| Crystal | Method | Remark | Result |
|---|---|---|---|
| P21/m HfTe3(001) on Pnnm In4Se3(010) | r2SCAN+rVV10 | this method failed a lab check: work of separation | interfacial work of separation 0.215 J/m2 |
| Pnma BaSi2O5(100) on F-43m ZnSe(111)A | r2SCAN+rVV10 | - | interfacial work of separation 0.467 J/m2; minimum distance across the interface d$_{min}$ 2.04 Å; interface dipole potential step ΔV -2.01 eV |
| Ba$_{2}$ZrO$_{4}$(001) with a Sb$_{2}$Se$_{3}$(101) overlayer | r2SCAN+rVV10 with HSE06 band edges | - | hole barrier from Sb$_{2}$Se$_{3}$ into Ba$_{2}$ZrO$_{4}$ -0.104 eV; electron barrier from Ba$_{2}$ZrO$_{4}$ into Sb$_{2}$Se$_{3}$ -3.37 eV |
| AlTi$_{4}$N$_{3}$(0001)/AuZn(110), coincidence cell 3 | r2SCAN+rVV10 | - | interfacial work of separation 4.07 J/m2; minimum distance across the interface d$_{min}$ 2.62 Å; work function of AlTi$_{4}$N$_{3}$ minus that of AuZn -0.0175 eV |